Formula, Space group, System, Theory, Result
In2SeS, P-6m2, -2% biaxial strain in the (0001) plane, vdW-DF-C09, effective mass of electrons 0.11 m₀
Ru5Ir, No. 187, "ε_[1-100] = +1.6%, uniaxial", MACE-MPA-0 (machine-learned potential), E_strain 6.324 meV per atom; uniaxial stress (tension positive) 8.945 GPa